DFT results

crystal  case  functional  remark  relaxation volume (charge -1, Fermi level at the valence band top) [Å³]  relaxation volume (charge -1, Fermi level at the conduction band bottom) [Å³]
Si  pair made of an antimony substitutional and a single vacancy, in the lowest-energy configuration along its migration path  r2SCAN  a rival form or path lies close; this method missed its lab check  -10.9  -8.1